First-principles data

formula, case, method, remark, Br 3d5/2 core-electron binding energy shift (ΔCEBE) relative to Br bound to Hf in an isolated HfBr4 molecule [eV]
(-111)-oriented monoclinic HfO2 after surface hydroxylation (2.3 × 10¹⁴ terminal and 2.3 × 10¹⁴ bridging OH groups/cm²), "Br atom (in Br2HHfO; bonded to Hf) of the adsorbed product of the step O-HfBr3* + H2O → O-HfBr2(OH)* + HBr (earlier: HfBr4 binds at O-H and loses Br as HBr), coverage 0.76 per nm²", PBEsol ΔSCF on r2SCAN+rVV10 geometries, not checked against measurements; the product may have lower forms, -2.11